Simulation summary

According to r2SCAN+rVV10, bare buckled-dimer Ge(100), p(2×2) cell, following nitrogen adsorption to 9.4 × 10¹⁴ cm⁻² (1.28 nm² cell) (remark: a rebuilt layer, which a real surface needn't reach; from a provisional projection) has an average back-bond ICOHP to Ge before surface modification (bonds that stay intact, surface Ge that receives 2 added N) of -4.85 eV and a ⟨ICOHP⟩ of intact Ge–Ge backbonds, after modification, surface Ge with 2 added N of -5.08 eV.
At the r2SCAN+rVV10 level, dimerized Si₀.₅Ge₀.₅(100) (2×1) with one H at each end of every dimer, after O adsorption at an areal density of 19.6 atoms per nm² (1.23 nm² cell) (remark: a rebuilt layer, which a real surface needn't reach; from a provisional projection; one random arrangement of the alloy) shows an avg. ICOHP(Ge–Ge) of intact backbonds before modification (lifted surface Ge bound to 1 added O) of -5.21 eV and a mean ICOHP of unbroken backbonds to Ge after surface modification (lifted surface Ge bound to 1 of the added O atoms) of -2.93 eV.